Calculated properties

| crystal | space group | system | method | remark | BSE absorption cross-section at the first O K-edge peak [Mb] |
|---|---|---|---|---|---|
| Ga2OCl4 | P-1 | element: O | the Bethe-Salpeter equation for an X-ray absorption spectrum (on r²SCAN's bands) | - | 3.16 |
| nitrosonium hexafluorophosphate | P-1 | - | the Bethe-Salpeter equation for an X-ray absorption spectrum (on r²SCAN's bands) | - | 10.13 |
| (OF2)(SF6) | Cc | - | the Bethe-Salpeter equation for an X-ray absorption spectrum (on r²SCAN's bands) | - | 10.42 |
| ZrHf7O16 | P1 | - | the Bethe-Salpeter equation for an X-ray absorption spectrum (on r²SCAN's bands) | at one of O's 16 sites | 1.69 |
| WSbOF9 | P4/n | - | the Bethe-Salpeter equation for an X-ray absorption spectrum (on r²SCAN's bands) | - | 4.11 |
| Cs3P3O2F16 | P-1 | element: O | the Bethe-Salpeter equation for an X-ray absorption spectrum (on r²SCAN's bands) | - | 5.64 |
| vanadium oxytrifluoride | P-42_1m | - | the Bethe-Salpeter equation for an X-ray absorption spectrum (on r²SCAN's bands) | - | 4.79 |
| CaO2F16P2 | P-1 | - | the Bethe-Salpeter equation for an X-ray absorption spectrum (on r²SCAN's bands) | - | 10.17 |
| tungsten oxytetrachloride | I4 | - | the Bethe-Salpeter equation for an X-ray absorption spectrum (on r²SCAN's bands) | - | 4.22 |
| Ru2OCl6 | C2/m | - | the Bethe-Salpeter equation for an X-ray absorption spectrum (on r²SCAN's bands) | - | 5.57 |
| (NO)F·3HF | R3 | - | the Bethe-Salpeter equation for an X-ray absorption spectrum (on r²SCAN's bands) | - | 9.88 |